{"compound": "non-crystalline InGaZnO₄", "system": "In atom (bonded to 6 O; 3.66 Å from the defect) at an O vacancy holding one H (charge -1; as H on metal; the missing O was bonded to 1 In, 2 Ga and 1 Zn; nearest metals Ga at 1.8 Å, Ga at 2.1 Å, In at 2.3 Å, Zn at 2.4 Å and In at 3.7 Å)", "method": "HSE06 on r2SCAN geometries", "remark": "such values missed their lab check, which had only other elements; a learned potential made the glass; metals trap two of the electrons, and in HSE06 such forms are almost never as stable as charge +1; the sign means little, as η is near 1", "C_Q(¹¹⁵In) [MHz]": 228}
{"compound": "In-Ga-Zn oxide (amorphous, 1:3:2 metal atomic ratio)", "system": "In atom (with a share of the trapped electrons; neighbours O at 2.23, 2.37, 2.50 and 2.50 Å; nearest metal Zn at 2.98 Å; 2.7 Å from the defect) at interstitial H (charge -1; as a hydroxyl; nearest metals Zn at 2.5 Å, In at 2.7 Å, Ga at 2.8 Å, In at 2.8 Å and In at 3.0 Å)", "method": "HSE06 on r2SCAN geometries", "remark": "such values missed their lab check, which had only other elements; a learned potential made the glass; metals trap two of the electrons, and in HSE06 such forms are almost never as stable as charge +1; includes a lasting rearrangement of the glass", "C_Q(¹¹⁵In) [MHz]": -279, "quadrupole asymmetry parameter η": 0.21}